Calculated properties

According to HSE06 hybrid DFT, mercury tin fluoride (Hg2SnF6) (P-1) has a calculated bandgap energy of 3.41 eV.
At the HSE06 hybrid DFT level, the Li-Ba-Bi compound LiBaBi (P-6m2) shows a calculated bandgap energy of 0.88 eV.
According to r2SCAN meta-GGA, Ni3P10Si7 (C222) has a calculated bandgap energy of 0.00 eV.
At the r2SCAN meta-GGA level, lithium manganese tungsten oxide (Li2MnWO6) (R3) shows a calculated bandgap energy of 2.75 eV.